Computed values

formula  symmetry  case  functional  remark  result
SnHgLa4Ag2  Pmmm  cadmium substitutional on silver (Cd_Ag) (site 2 of 2), 25% Cd doping  optB88-vdW  -  density of states within about 0.4 eV of the Fermi energy 1.049 states/eV per atom
211 MAX phase vanadium aluminium carbide  -  iridium substitutional on vanadium (Ir_V), site fraction 1/16  HSE06  -  density of states within about 0.4 eV of the Fermi energy 0.362 states/eV per atom
PdPt2Ca4  R-3m  -  vdW-DF-C09  -  density of states within about 0.4 eV of the Fermi energy 0.314 states/eV per atom
Ru5Co7  P3m1  Ni substituting for Ru (site 4 of 5), 6.67% Ni  PBEsol  -  density of states within about 0.4 eV of the Fermi energy 1.119 states/eV per atom; spin polarisation near the Fermi level -15.14 %; total spin moment m_s of the cell 27.25 μB; largest atomic spin magnetic moment 1.665 μB
IrBa  P63/mmc  neutral carbon at an interstitial site (C_i), 32-atom supercell  mBEEF  doubtful  density of states within about 0.4 eV of the Fermi energy 0.534 states/eV per atom
BiAg2Pd5  C2/m  -  SCAN  -  density of states within about 0.4 eV of the Fermi energy 0.426 states/eV per atom
Ni5Ca  P6/mmm  neutral vacant calcium site (Va_Ca), 36-atom supercell  r2SCAN  -  density of states within about 0.4 eV of the Fermi energy 1.041 states/eV per atom; spin polarisation near the Fermi level -68.87 %; total spin moment m_s of the cell 17.28 μB; largest atomic spin magnetic moment 0.765 μB
MgMnIn4Se8  R3m  I substituting for Se (next to 4 In), 1 in 16  PBEsol  not the ground state  density of states within about 0.4 eV of the Fermi energy 0.183 states/eV per atom; spin polarisation near the Fermi level 22.90 %; total spin moment m_s of the cell 8.909 μB; largest atomic spin magnetic moment 4.084 μB
Mn6IrCo  P-6m2  Pd substituting for Co, 1 in 6  r2SCAN  -  density of states within about 0.4 eV of the Fermi energy 1.028 states/eV per atom
Mo2WHfSi8  Cmmm  neutral hydrogen at an interstitial site (H_i), 24-atom supercell  PBEsol  -  density of states within about 0.4 eV of the Fermi energy 0.215 states/eV per atom
Fe2AlSi  P4/mmm  -  r2SCAN  -  density of states within about 0.4 eV of the Fermi energy 0.813 states/eV per atom
CaPdCd  Pnma  -  PBEsol  -  density of states within about 0.4 eV of the Fermi energy 0.419 states/eV per atom
Pd2Ge  I4/mmm  neutral Pd-on-Ge antisite, 24-atom cell  mBEEF  -  density of states within about 0.4 eV of the Fermi energy 0.360 states/eV per atom
BaAu6Si8  R-3  Ga substituting for Si (6-fold site), 1 in 16  rev-vdW-DF2  -  density of states within about 0.4 eV of the Fermi energy 0.372 states/eV per atom
Ti2Mo2C3  R-3m  -  r2SCAN+D3(BJ)-ATM  -  density of states within about 0.4 eV of the Fermi energy 0.314 states/eV per atom
AuPt2Mg3  P4/mmm  neutral vacant platinum site (Va_Pt), 54-atom supercell  HSE06  -  density of states within about 0.4 eV of the Fermi energy 0.215 states/eV per atom